First-principles data

1. fcc cobalt, Pt_Co defect: GGA-PBEsol m_loc (solute) 0.3 Bohr magnetons, ΔM_tot (defective minus pristine cell) -1.5 Bohr magnetons